DFT results

According to HSE06+D3, HfBrCl in No. 160 has a theoretical least direct gap of 2.20 eV and a density of 7.60 g/cm³.
According to RPBE, the (10-10) Pt2PbSn surface in No. 187 has an adsorption energy of C by RPBE of 3.76 eV, an adsorption energy of CH3 by RPBE of 0.73 eV and an adsorption energy of C less that of CH3 by RPBE of 3.03 eV.
According to the study of doping limits (r2SCAN, against HSE06's band edges), YCuCl4 in No. 88 has a n-type doping limit below the conduction-band bottom of 3.02 eV.
At the r2SCAN level, cubic Laves phase GdNi2 shows a density of 10.00 g/cm³, an energy above competing phases of -13 meV/atom, a cohesive energy of 4.78 eV/atom and a states at Fermi level of 0.38 per eV per atom.